With r2SCAN meta-GGA, we obtain for orthorhombic Ca₅Au₆In [Immm, no. 71] a calculated energy gap including spin-orbit interaction of 0.00 eV. Calculations on rhombohedral HfTiZnC [R3m, no. 160] with r2SCAN meta-GGA yield a calculated energy gap including spin-orbit interaction of 0.00 eV. Calculations on tetragonal W₄Mo₃Cr [P4/mmm, no. 123] with r2SCAN meta-GGA yield a calculated energy gap including spin-orbit interaction of 0.00 eV. Calculations on LaCoPdSb2 [P4/nmm] with r2SCAN meta-GGA yield a calculated energy gap including spin-orbit interaction of 0.00 eV. With HSE06 hybrid DFT, we obtain for rhombohedral YHI [R3̄m, no. 166] a calculated energy gap including spin-orbit interaction of 0.00 eV. Calculations on monoclinic Sc₄SnAsSe₂ [P2/m, no. 10] with r2SCAN meta-GGA yield a calculated energy gap including spin-orbit interaction of 0.00 eV. Calculations on monoclinic La₇Y₅Nb₄O₂₈ [Pm, no. 6] with HSE06 hybrid DFT yield a calculated energy gap including spin-orbit interaction of 4.46 eV. Calculations on monoclinic Y₄SnTeSe₂ [P2/m, no. 10] with HSE06 hybrid DFT yield a calculated energy gap including spin-orbit interaction of 0.00 eV. With r2SCAN meta-GGA, we obtain for tetragonal Hf₂Ni₉As [P4/mmm, no. 123] a calculated energy gap including spin-orbit interaction of 0.00 eV. With r2SCAN meta-GGA, we obtain for monoclinic Ti₂WC₃ [C2/m, no. 12] a calculated energy gap including spin-orbit interaction of 0.00 eV. Calculations on Ti2Pt9Au [P4/mmm] with r2SCAN meta-GGA yield a calculated energy gap including spin-orbit interaction of 0.00 eV. With r2SCAN meta-GGA, we obtain for monoclinic Hf₄ZrIn [C2/m, no. 12] a calculated energy gap including spin-orbit interaction of 0.00 eV. Calculations on Ca3HfNb3N8 [R-3m] with r2SCAN meta-GGA yield a calculated energy gap including spin-orbit interaction of 0.00 eV. Calculations on La6Ge2Te3S [C2/m] with HSE06 hybrid DFT yield a calculated energy gap including spin-orbit interaction of 0.00 eV. With r2SCAN meta-GGA, we obtain for tetragonal La₅Sn₂Bi [I4/mcm, no. 140] a calculated energy gap including spin-orbit interaction of 0.00 eV. With HSE06 hybrid DFT, we obtain for tetragonal AcAsSe [P4/nmm, no. 129] a calculated energy gap including spin-orbit interaction of 0.00 eV. With r2SCAN meta-GGA, we obtain for tetragonal Y₅Cu₂Bi [I4/mcm, no. 140] a calculated energy gap including spin-orbit interaction of 0.00 eV. With r2SCAN meta-GGA, we obtain for monoclinic Ba₂CuAu₆Bi [C2/m, no. 12] a calculated energy gap including spin-orbit interaction of 0.00 eV. Calculations on rhombohedral Sc₄IrPd₂Sn [R3̄m, no. 166] with r2SCAN meta-GGA yield a calculated energy gap including spin-orbit interaction of 0.00 eV. Calculations on monoclinic KV₂TeO₈ [C2/m, no. 12] with r2SCAN meta-GGA yield a calculated energy gap including spin-orbit interaction of 0.00 eV. Calculations on Ca6Pd2Au [Immm] with r2SCAN meta-GGA yield a calculated energy gap including spin-orbit interaction of 0.00 eV. With r2SCAN meta-GGA, we obtain for LaPdTl [P-62m] a calculated energy gap including spin-orbit interaction of 0.00 eV. Calculations on hexagonal YTaN₂ [P6₃/mmc, no. 194] with HSE06 hybrid DFT yield a calculated energy gap including spin-orbit interaction of 0.00 eV. Experimentally, CuInSe2 (chalcopyrite, I-42d) has a band gap of 1.02 eV (300 K). Calculations on trigonal copper indium diselenide (CuInSe₂) [P3m1, no. 156] with HSE06 hybrid DFT yield a calculated energy gap including spin-orbit interaction of 0.00 eV. With r2SCAN meta-GGA, we obtain for tetragonal ZrMn₄Pt₁₅ [P4/mmm, no. 123] a calculated energy gap including spin-orbit interaction of 0.00 eV. Calculations on orthorhombic Th₂AmAs₃ [Immm, no. 71] with r²SCAN+rVV10 yield a calculated energy gap including spin-orbit interaction of 0.00 eV. With r2SCAN meta-GGA, we obtain for orthorhombic Ni₈Sn₂Sb [Immm, no. 71] a calculated energy gap including spin-orbit interaction of 0.00 eV. With r2SCAN meta-GGA, we obtain for monoclinic BaIrSn [P2₁/c, no. 14] a calculated energy gap including spin-orbit interaction of 0.00 eV. With r2SCAN meta-GGA, we obtain for monoclinic In₅Te [Cm, no. 8] a calculated energy gap including spin-orbit interaction of 0.00 eV. Calculations on monoclinic In₇Sn₄Bi [C2/m, no. 12] with r2SCAN meta-GGA yield a calculated energy gap including spin-orbit interaction of 0.00 eV. With r2SCAN meta-GGA, we obtain for cubic MnNiIrAl [F4̄3m, no. 216] a calculated energy gap including spin-orbit interaction of 0.00 eV. Calculations on monoclinic Cu₂ZrTeSeS [C2/m, no. 12] with r2SCAN meta-GGA yield a calculated energy gap including spin-orbit interaction of 0.00 eV.